Computed values

YTe3 in Cmcm, neutral Te vacancy, site 4c at 0 0.93 0.25, Te-rich | r2SCAN+rVV10 | formation energy before relaxation: 0.74 eV
ordered GaAs$_{0.25}$P$_{0.75}$ in No. 215, neutral V$_{As}$ defect, at the As-rich extreme | r²SCAN | formation energy before relaxation: 4.25 eV | change in total magnetization: 1 μB
Sr2YSbO6 in P21/c, Si on Sb's site | HSE06 | (0/-) defect level above the top of the valence band: 1.31 eV | (0/-) defect level below the bottom of the conduction band: 4.46 eV
Mg5 Pd10 Si16(100) in No. 216, 2 Pd termination above 2 Mg | r²SCAN | workfunction: 4.5 eV